Calculated properties

formula	symmetry	system	method	result
RaSr2Cd6As6	P-31m	-	PET-MAD-S 1.6 (machine-learned potential)	G_Hill 25.40 GPa; Hill-averaged Young's modulus 64.65 GPa; highest zone-center phonon frequency of the computed cell 185.6 cm-1; ΔH_mix relative to RaCd2As2 (P-3m1) and SrCd2As2 (P-3m1) 12.37 meV atom⁻¹; ν (Hill average) 0.273; longitudinal acoustic velocity (polycrystalline average) 3.608 km s⁻¹
V2Al3	-	(100) film, about 9 Å thick ({310} on the underlying cubic axes), with Ga for the outermost Al	HSE06	work function 3.95 eV
Hf2CuIn	I4/mmm	-	PBEsol	bulk elastic modulus 123 GPa
CaPtZn3	-	(110) film, about 10 Å thick ({112} on the underlying tetragonal axes), with Li for the outermost Ca	PBEsol	work function 4.32 eV